First-principles data

DFT-r2SCAN run on MoSi₂ (I4/mmm, #139), oxygen on the silicon sublattice at the (110) stacking fault, with a shift of 1/4[1-11] (remark: not checked against measurements; the reference site may not be converged; a lower structure may be missing) finished: segregation energy (on the site nearest the fault plane, negative if bound) = -0.619 eV
r2SCAN on r2SCAN+rVV10 geometries run on amorphous SiOCN with 11% H (modelled as Si40O40N18C10H14), one CH4 molecule, at one cell's bottleneck, in a ring of 9 Si, 2 C, 4 N and 3 O atoms, centred 1.66 Å from the nearest atom of the undisturbed glass, closest contact H to H 1.79 Å (remark: not checked against measurements; the glass is a bond-switching model) finished: barrier to permeation (highest point of the easiest path through the glass, relative to the free gas) = 1.81 eV, barrier to diffusion (highest point of the easiest path through the glass, relative to the lowest site) = 1.91 eV